Simulation summary

La4N3F3 (P2/m), -1.5% equibiaxial strain in (001) / PBE / computed band gap 0.99 eV
MgCd2Te3 (P3m1), +2.4% axial strain along [11-20] at fixed cross-section / HSE06@PBE / computed band gap 1.68 eV
B2 AuZn (Pm-3m), biaxially strained by +2% in the (001) plane, cell otherwise fixed / AM05 / computed band gap 0.00 eV [measured: unstrained AuZn (CsCl type, Pm-3m): band gap = 0 eV (a metal, no gap)]
Fe9CoPtPd (Pm), -0.8% axial strain in the [001] direction / PBEsol / density of states within about 0.4 eV of the Fermi level 0.847 states/eV per atom / spin polarisation near the Fermi level -43.82 % / largest spin moment on one atom 2.735 μB / energy relative to the unstrained cell 0.407 meV/atom / uniaxial stress, positive in tension -1.158 GPa